When CdZnTe2 [Pmn21] (+1% biaxial strain in the (001) plane) is calculated with PBEsol, the calculated energy band gap is 0.72 eV.

We ran HSEsol on KO8Ta3 [Pmmn] and found that its calculated energy band gap is 4.61 eV.

When C8HfSi7 [P3m1] is calculated with GLLB-SC, the calculated energy band gap is 1.89 eV.

We ran PBE on Co3FeO8 [R-3] and found that its calculated energy band gap is 0.00 eV.